{"formula": "Hf3Zr2S5Te5", "sg": "P3m1, no. 156", "case": "+1% biaxial strain in the (0001) plane", "xc": "PBE+D3(BJ)", "remark": "doubtful", "electronic DOS in a window of about ±0.4 eV centered on the Fermi energy [states/eV per atom]": 0.242}
{"formula": "PbCd2SSe2", "sg": "P-3m1, no. 164", "xc": "PBE", "lowest q = 0 optical phonon frequency ν_opt (minus sign if imaginary) [cm-1]": 23.30}
{"formula": "In3GaAl2N6", "sg": "P3m1, no. 156", "case": "+1.5% biaxial strain in the (10-10) plane", "xc": "PBEsol", "E_strain [meV/atom]": 5.180, "average in-plane normal stress (+ tensile, − compressive) [GPa]": 4.345}
{"formula": "Hf2CuAl3", "sg": "Cm, no. 8", "xc": "PBEsol", "cell parameter a [angstrom]": 9.706, "lattice constant b [angstrom]": 4.290, "lattice constant c [angstrom]": 6.215, "crystal density [g/cm³]": 8.345, "average distance from each atom to its closest neighbor [angstrom]": 2.592, "lattice parameter β (conventional cell) [degrees]": 129.5}
{"formula": "InAlO3", "sg": "R32", "xc": "PBE", "m_e* [m₀]": 0.27}
{"formula": "CaCo2CO", "sg": "Fmmm, no. 69", "case": "at 8 GPa", "xc": "r2SCAN+rVV10", "electronic DOS in a window of about ±0.2 eV centered on the Fermi energy [states/eV per atom]": 0.485}
{"formula": "TaNbAsP", "sg": "Imm2", "xc": "PBE", "cell parameter a [angstrom]": 3.390, "lattice constant b [angstrom]": 3.417, "lattice constant c [angstrom]": 11.61, "crystal density [g/cm³]": 9.380, "average distance from each atom to its closest neighbor [angstrom]": 2.564, "minimum distance from Ta to its nearest neighbors [angstrom]": 2.534}
{"formula": "In2Al2BN5", "sg": "R3m", "case": "at 12 GPa", "xc": "PET-OMat-S (machine-learned potential)", "V/N [Å³ per atom]": 11.0}